Simulation summary

PBEsol gives AlNiCo8Nb2 (space group P3m1, #156) a lattice constant a of 4.636 Å and a lattice constant c of 7.506 Å.
r2SCAN gives Zr3C2Si (space group P63/mmc, #194) a lattice constant a of 3.343 Å and a lattice constant c of 18.86 Å.
PBEsol gives Cr2CO (space group Cmcm) (remark: doubtful: the cells may be in different spin or electronic states, so their differences needn't come from the stated change) a lattice constant a of 2.904 Å, a lattice constant b of 5.026 Å, a lattice constant c of 9.500 Å, a density of 6.324 g/cm³, a mean distance to the nearest neighbour of 2.003 Å and a mean distance from Cr to its 6 nearest neighbours of 2.060 Å.
PBEsol predicts that a thin (001)-oriented layer of Rb (film thickness ~11 Å) has a lattice constant a of 5.693 Å, a mean distance to the nearest neighbour of 4.860 Å and a height between the outermost atoms of 8.202 Å.